Calculations on an O atom (bonded to 2 Ga and 1 Zn at 1.84 to 1.98 Å) in amorphous oxide with a metal composition of In:Ga:Zn = 1:2:1 (defect-free quenched configuration #4) with HSE06 on r2SCAN geometries (remark: such values missed their lab check; a learned potential made the glass) yield a ¹⁷O quadrupole coupling constant (C_Q) of 5.47 MHz.